single W adatom on the Mo_0.75Mg_0.25 top layer of Mo(110)
functional: transition-state theory on r2SCAN+rVV10
remark: not checked against measurements; the added element's arrangement is assumed; the prefactor is assumed, and may be tenfold off
exchange rate per path with a surface atom at 25 °C: 6.5e-25 s⁻¹
exchange rate per path with a surface atom at 100 °C: 1.8e-17 s⁻¹
exchange rate per path with a surface atom at 250 °C: 5.2e-09 s⁻¹
exchange rate per path with a surface atom at 400 °C: 0.00026 s⁻¹